Relaxed structures from a DFT study of a Ga vacancy near the interface of SiO2 on the polar faces of Al0.25Ga0.75N

They can include metastable forms and reference structures, such as a clean host or a free molecule. Learned potentials proposed many of the starting structures, and made any amorphous part.

A periodic cell (Al40Ga117H12N150O146Si66, charge +3), relaxed in HSE06:
531
Lattice="11.0371 11.4701 0 -11.9201 11.4701 0 0.8757 -0.6175 24.9292" pbc="T T T"
N -9.166 8.822 0.41
N -2.962 7.149 0.489
N 2.324 8.834 0.452
N -6.787 11 0.5
N -3.412 18.641 0.492
N -6.037 7.914 0.649
N 4.649 11.06 0.6
N -2.048 4.142 0.723
N 3.316 5.713 0.728
N 0.184 6.428 0.717
N 5.442 7.93 0.699
Ga -8.123 12.304 0.695
N -2.508 15.613 0.682
N 5.824 16.343 0.748
N 2.87 17.169 0.713
N -0.269 17.898 0.698
N -0.699 9.546 0.85
N -3.668 10.303 0.841
N -9.992 11.827 0.85
N 0.612 14.853 0.85
N -5.671 16.353 0.752
N -1.151 21.014 0.841
N 1.065 3.343 0.942
N 7.808 10.32 0.883
N 1.465 11.882 0.872
N -1.528 12.593 0.929
N -4.68 13.361 0.864
N 6.836 13.362 0.899
N -1.004 1.134 1.044
N -7.769 14.152 0.975
N 3.723 14.151 0.955
Ga -7.382 9.255 1.139
Ga -1.168 7.7 1.227
Ga 4.114 9.303 1.219
Ga -3.867 16.875 1.238
Ga -1.607 19.169 1.235
Ga -0.306 4.691 1.342
Ga -3.434 5.391 1.259
Ga 1.934 7.048 1.258
Ga -4.24 8.486 1.275
Ga 7.241 8.507 1.314
Al 1.075 10.066 1.274
Ga -5.094 11.534 1.284
Ga 3.326 12.309 1.317
Ga -0.749 16.154 1.332
Ga 1.489 18.475 1.26
Al 0.629 21.468 1.341
Ga -2.42 2.381 1.447
Ga 2.803 3.995 1.418
Al 5.041 6.183 1.375
Al -1.962 10.846 1.421
Ga 6.37 11.547 1.367
Ga -2.879 13.852 1.396
Ga 2.368 15.424 1.42
Al 4.593 17.617 1.351
Al 9.524 10.835 1.454
Al 0.173 13.117 1.453
Ga -5.972 14.635 1.492
Ga 5.496 14.623 1.502
Al 0.719 1.583 1.558
N 0.649 21.277 3.15
N -1.206 7.731 3.209
N -4.318 8.479 3.239
N -7.362 9.181 3.174
N 4.118 9.232 3.225
N 1.106 9.996 3.198
N -3.869 16.915 3.23
N -1.653 19.161 3.212
N -0.309 4.71 3.292
N -3.429 5.445 3.25
N 5.019 6.23 3.283
N 1.966 7.05 3.252
N 7.173 8.482 3.264
N -2.028 10.8 3.298
N 9.474 10.782 3.333
N -5.172 11.57 3.258
N 6.354 11.554 3.318
N 3.301 12.317 3.29
N 0.191 13.111 3.318
N -2.954 13.868 3.343
N -0.742 16.144 3.279
N 4.583 17.656 3.26
N 1.563 18.421 3.251
N -2.448 2.395 3.388
N 2.797 4.083 3.359
N -5.999 14.686 3.406
N 5.496 14.66 3.416
N 2.386 15.437 3.355
N 0.823 1.597 3.523
Al -6.031 7.916 3.848
Al 1.911 20.196 3.835
Ga -1.074 20.95 3.818
Ga -2.087 4.215 3.947
Al 3.265 5.859 3.914
Ga 0.162 6.526 3.881
Ga -2.956 7.218 3.894
Al 5.438 8.013 3.872
Al 2.391 8.794 3.886
Ga -0.681 9.511 3.858
Ga -3.772 10.251 3.894
Ga 7.675 10.265 3.923
Ga 4.588 11.024 3.927
Ga 1.521 11.806 3.876
Ga -1.582 12.599 3.921
Ga 3.7 14.11 3.946
Ga 0.604 14.9 3.94
Ga -2.513 15.677 3.917
Al 5.895 16.426 3.92
Al -5.556 16.499 3.919
Al 2.838 17.18 3.897
Ga -0.265 17.941 3.852
Ga -3.393 18.692 3.888
Ga 1.036 3.588 4.004
Ga -6.677 10.729 3.975
Ga 9.867 12.54 3.99
Ga -4.694 13.341 3.976
Ga 6.786 13.333 3.979
Ga -7.731 14.533 4.072
N -9.977 12.558 4.16
N -10.01 12.327 5.396
N 3.233 5.786 5.811
N 0.181 6.49 5.849
N -2.958 7.262 5.844
N -6.07 8.037 5.756
N 5.416 8.037 5.782
N 2.405 8.759 5.81
N -0.706 9.531 5.804
N -3.871 10.322 5.846
N -6.909 11.014 5.834
N 1.5 11.819 5.821
N 5.887 16.449 5.814
N -5.594 16.458 5.809
N 2.809 17.21 5.801
N -0.254 17.924 5.839
N -3.407 18.719 5.844
N 1.971 20.193 5.792
N -1.164 20.985 5.794
N 0.979 3.533 5.898
N -2.041 4.232 5.886
N 7.627 10.312 5.88
N 4.604 11.013 5.89
N -1.601 12.59 5.854
N 9.832 12.59 5.897
N -4.736 13.317 5.896
N 6.742 13.315 5.91
N 3.678 14.117 5.884
N -7.793 14.185 5.895
N 0.557 14.916 5.871
N -2.48 15.689 5.864
Al 1.922 7.021 6.433
Ga -2.044 10.794 6.446
Ga -8.182 12.369 6.4
Al -0.732 16.163 6.448
Al 1.496 18.395 6.411
Ga 0.479 1.759 6.494
Ga 2.756 4.035 6.512
Al -0.329 4.769 6.482
Ga -3.41 5.483 6.526
Ga 5.019 6.274 6.517
Ga -1.183 7.776 6.47
Ga -4.305 8.513 6.494
Ga 7.171 8.515 6.507
Al -7.346 9.227 6.466
Al 4.143 9.268 6.461
Ga 1.055 10.05 6.463
Ga 9.414 10.773 6.474
Al -5.132 11.575 6.493
Al 6.321 11.561 6.495
Ga 3.26 12.313 6.485
Ga 0.181 13.096 6.472
Ga -2.921 13.875 6.457
Ga 8.496 13.896 6.48
Ga -5.969 14.692 6.524
Ga 5.447 14.663 6.495
Ga 2.344 15.414 6.457
Ga -3.831 16.941 6.522
Ga 4.573 17.71 6.505
Ga -1.64 19.181 6.456
Ga 0.539 21.2 6.513
N 1.929 6.976 8.326
N -8.274 12.366 8.328
N -0.738 16.144 8.329
N 1.49 18.441 8.305
N 0.652 1.59 8.382
N 2.806 3.942 8.408
N -0.3 4.689 8.351
N -1.204 7.787 8.41
N -4.349 8.494 8.45
N -7.301 9.245 8.353
N 4.177 9.24 8.371
N -10.404 10.108 8.372
N 1.063 10.104 8.424
N -2.048 10.776 8.374
N 9.44 10.771 8.394
N -5.175 11.587 8.366
N 6.321 11.586 8.387
N 3.231 12.362 8.434
N 0.206 13.053 8.412
N -2.948 13.86 8.367
N 8.534 13.869 8.387
N -6.055 14.707 8.444
N 5.423 14.708 8.444
N 2.368 15.396 8.388
N -1.638 19.251 8.399
N -3.447 5.458 8.47
N -6.42 6.258 8.49
N 5.06 6.255 8.498
N 7.135 8.488 8.465
N -3.887 16.92 8.466
Ga 2.38 8.776 8.933
Al -7.808 14.161 8.93
Al 3.674 14.152 8.947
Ga -0.321 17.935 8.94
Ga 1.955 20.219 8.931
Ga -2.071 4.182 9.032
Ga 0.119 6.49 8.961
Ga -3.819 10.288 9.005
Ga 7.65 10.29 9.017
Ga -6.928 11.054 9.015
Ga 4.559 11.052 9.038
Al -9.966 11.856 9.028
Ga -1.61 12.577 8.974
Ga 9.851 12.576 8.984
Ga -4.706 13.386 9.033
Ga 6.759 13.389 9.038
Ga 0.59 14.864 9.038
Ga -2.502 15.641 9.018
Ga 2.835 17.156 9.037
Ga 1.022 3.417 9.054
Ga 3.275 5.718 9.056
Ga -2.966 7.252 9.111
Ga -0.703 9.555 9.09
Al 1.517 11.849 9.057
Al 5.877 16.429 9.144
Ga -3.408 18.717 9.111
Ga -1.164 21.012 9.103
Al -6.05 8.012 9.155
Al 5.422 8.022 9.164
Al -5.599 16.438 9.151
N -7.837 14.192 10.754
N 3.645 14.206 10.778
N 1.912 20.166 10.843
N -2.046 4.115 10.932
N 0.155 6.5 10.875
N 2.357 8.696 10.863
N -3.786 10.3 10.913
N 7.7 10.3 10.924
N -1.626 12.593 10.868
N 9.864 12.592 10.871
N -2.49 15.581 10.921
N -0.286 17.966 10.855
N 0.988 3.314 10.979
N 3.198 5.734 11.024
N -2.948 7.254 11.044
N -6.959 11.037 10.986
N 4.533 11.033 11.018
N -9.92 11.867 10.963
N 1.554 11.869 11.003
N -4.671 13.39 10.969
N 6.815 13.395 10.979
N 0.546 14.785 10.978
N 2.758 17.204 11.01
N -3.383 18.72 11.044
N -6.141 8.09 11.133
N 5.343 8.086 11.147
N -0.653 9.594 11.082
N -5.61 16.407 11.098
N 5.872 16.411 11.097
N -1.082 21.064 11.076
Al 1.871 6.967 11.214
Al 1.43 18.427 11.197
Ga -0.288 4.683 11.534
Ga -5.128 11.586 11.513
Ga 6.353 11.591 11.526
Ga -8.111 12.486 11.524
Ga 3.366 12.484 11.52
Al -2.897 13.846 11.549
Ga -0.726 16.146 11.523
Al 0.55 1.541 11.551
Ga 2.748 3.898 11.645
Al -7.538 9.344 11.646
Ga -10.294 10.066 11.594
Ga 1.179 10.066 11.591
Ga -2.048 10.844 11.562
Ga 9.433 10.841 11.571
Al 0.103 13.013 11.555
Al 8.584 13.848 11.555
Ga -6.105 14.558 11.573
Ga 5.375 14.56 11.585
Ga 2.303 15.366 11.649
Ga -3.321 5.417 11.671
Ga -1.154 7.754 11.75
Ga -4.264 8.551 11.684
Ga 7.219 8.55 11.689
Al 3.941 9.348 11.668
Ga -3.759 16.882 11.665
Ga -1.587 19.211 11.743
Ga 4.972 6.227 11.816
Ga 4.529 17.692 11.803
O -6.88 13.453 13.015
O 4.616 13.452 13.026
O -8.818 9.751 13.091
O 2.684 9.75 13.113
O 0.253 0.916 13.153
H 2.813 3.762 13.163
O -0.226 12.399 13.157
O -2.611 13.606 13.235
O 8.909 13.604 13.233
H 2.354 15.268 13.171
O -0.541 16.643 13.247
O -0.085 5.146 13.263
H -0.952 7.86 13.269
O -5.013 11.39 13.277
O 6.51 11.414 13.29
H -1.37 19.345 13.258
O -2.77 5.255 13.373
O -3.965 8.922 13.447
O 7.533 8.926 13.449
O -3.224 16.724 13.371
O 4.97 6.035 13.632
O 4.534 17.518 13.621
O -2.421 11.048 13.709
O 9.095 11.04 13.7
Si 9.88 12.546 13.947
Si -1.633 12.554 13.948
Si -4.003 10.412 14.035
Si 7.503 10.416 14.037
Si -1.388 5.231 14.196
Si -1.838 16.714 14.189
O 3.259 7.688 14.608
Si -6.736 13.745 14.636
Si 4.752 13.738 14.644
O 2.822 19.167 14.593
Si -8.494 9.274 14.676
Si 3.012 9.273 14.689
O -5.554 14.877 14.755
O 5.935 14.871 14.766
O -7.114 10.049 14.908
O 4.412 10.018 14.915
Si 4.126 6.356 14.969
Si 3.686 17.829 14.958
O -8.206 14.188 15.135
O 3.283 14.19 15.138
O -1.317 3.985 15.213
O -1.381 6.539 15.18
O -1.752 15.469 15.204
O 2.547 16.699 15.229
O -1.839 18.023 15.171
O 2.991 5.223 15.252
O -0.827 1.446 15.476
O -6.331 12.485 15.54
O 5.149 12.472 15.546
O -1.293 12.927 15.476
O -4.583 10.481 15.553
O 6.933 10.489 15.556
O 1.151 3.233 15.695
O 0.711 14.7 15.678
Si 2.681 3.745 15.835
O -9.615 9.528 15.806
O 1.904 9.546 15.83
Si -6.129 10.92 15.849
Si 2.241 15.22 15.819
O -3.729 5.58 15.883
Si 5.38 10.91 15.854
O -4.18 17.055 15.877
Si -0.411 2.943 16.013
Si -0.852 14.419 16.003
Si -4.812 15.543 16.05
Si 6.672 15.539 16.061
O -6.452 6.585 16.325
O 5.029 6.586 16.333
Si -2.535 6.654 16.288
Si -2.988 18.129 16.287
O -2.833 8.252 16.521
O 8.626 8.253 16.53
O -0.541 9.628 16.644
O -3.794 14.484 16.72
O 7.684 14.477 16.735
O -1.009 21.103 16.656
O -6.011 15.741 17.123
O 5.47 15.745 17.129
Si 0.982 9.378 17.17
Si 0.517 20.842 17.161
Si -1.988 9.373 17.346
O -6.62 10.589 17.343
O 4.907 10.565 17.348
O 2.972 3.766 17.402
Si 9.463 9.375 17.361
O 2.521 15.263 17.385
O -0.87 3.04 17.572
O -2.845 10.727 17.614
O 8.612 10.729 17.64
O -1.31 14.52 17.562
Si 5.579 5.763 17.656
O -2.025 6.161 17.743
Si 5.135 17.237 17.654
O -2.469 17.63 17.737
O 1.101 7.919 17.913
O 0.639 19.389 17.912
Si -2.425 2.956 18.073
Si -2.865 14.43 18.058
O -10.044 10.516 18.228
O 1.432 10.521 18.248
O -4.571 6.272 18.483
O 6.909 6.267 18.484
O 4.384 5.626 18.724
Si 2.687 16.071 18.749
O 3.937 17.105 18.719
Si 3.134 4.595 18.756
O -1.585 8.904 18.848
O -3.063 13.048 18.848
Si -3.065 5.764 18.918
Si -6.538 10.998 18.902
Si 4.941 10.998 18.904
Si -3.435 11.492 18.935
O 8.421 13.051 18.871
Si -3.504 17.233 18.917
O -2.05 20.366 18.859
O 1.828 5.518 18.995
Si 8.033 11.499 18.966
O 1.384 16.998 18.996
O -2.914 4.154 19.065
O 4.057 12.345 19.113
O -3.355 15.62 19.058
O -5.005 11.35 19.153
O 6.465 11.372 19.19
O -7.398 12.354 19.169
Si 1.392 7.049 19.275
Si 0.934 18.521 19.276
Si -10.232 11.084 19.745
O 3.419 3.42 19.823
O -7.017 9.708 19.784
O 4.454 9.713 19.786
Si 1.255 11.08 19.772
O 2.961 14.886 19.8
O 2.095 1.169 19.936
O 2.615 7.786 20.028
O 1.678 12.626 19.982
O 2.148 19.278 20.03
Si -8.348 13.31 20.081
Si 3.158 13.311 20.071
Si -1.516 9.832 20.18
Si 9.954 9.83 20.187
O -0.273 10.849 20.21
O 11.207 10.838 20.193
O -2.58 6.479 20.282
O 0.099 6.893 20.263
O -2.804 10.786 20.253
O 8.676 10.791 20.276
O -3.024 17.948 20.282
O -0.354 18.356 20.266
Si -8.208 9.1 20.703
Si 3.279 9.087 20.711
O 2.155 10.241 20.817
O -9.306 10.282 20.801
Si -1.296 7.117 21.034
Si -1.745 18.588 21.042
O -1.461 8.705 21.321
O -1.889 20.178 21.331
O 3.925 13.357 21.493
O -7.665 13.322 21.56
O -6.095 11.237 22.042
O 5.383 11.216 22.094
O 3.657 8.648 22.242
O -7.829 8.68 22.243
O -1.354 6.44 22.547
Si -6.668 12.619 22.574
Si 4.833 12.63 22.584
O -1.822 17.924 22.558
O -5.283 8.561 23.056
O 5.366 4.181 23.234
O 6.173 8.639 23.184
O 4.942 15.654 23.234
O 1.139 18.734 23.221
O 0.038 4.249 23.331
O 1.578 7.307 23.273
O -0.437 15.726 23.281
O -2.658 4.112 23.422
O 2.779 4.691 23.369
O -4.051 6.209 23.385
Ga -5.34 10.294 23.353
O -5.54 13.393 23.436
O -1.709 13.352 23.405
O 6.027 13.404 23.375
O -3.133 15.524 23.376
O 2.333 16.133 23.353
O -4.496 17.721 23.417
O 1.558 0.892 23.505
O -1.275 1.901 23.464
Si 2.722 8.379 23.549
Ga 6.051 10.381 23.527
O -3.641 10.868 23.543
O 1.14 12.345 23.517
O 4.251 18.059 23.528
Si 2.256 19.817 23.529
O 4.711 6.606 23.555
O -2.728 8.284 23.598
O 8.756 8.341 23.598
O -9.539 9.813 23.63
O 7.793 10.912 23.614
Ga 1.216 5.566 23.677
Si -2.495 6.691 23.665
O 2.034 9.859 23.696
O -1.077 10.308 23.656
O 10.368 10.366 23.726
O 3.721 12.119 23.736
Ga -4.886 15.206 23.716
Ga 6.606 15.172 23.717
Ga 0.77 17.004 23.666
Si -2.942 18.227 23.681
Si -1.243 3.455 23.836
Si 4.229 5.081 23.846
Si -5.303 7.188 23.794
Si 6.178 7.238 23.849
O -7.782 12.002 23.754
Si -1.698 14.903 23.791
Si 3.782 16.523 23.839
Ga -0.6 12.04 23.868
Ga -0.173 0.606 23.952
Si -2.549 9.81 23.998
Si 8.886 9.859 24.046
Si -9.277 11.336 24.002
Si 2.313 11.413 24.04
H 1.938 2.656 24.847
H 0.129 9.029 24.759
H -3.829 12.741 24.769
H 7.687 12.713 24.804
H 1.518 14.215 24.755
H -0.342 20.502 24.755
H 4.696 13.565 24.871
H -6.739 13.719 24.901
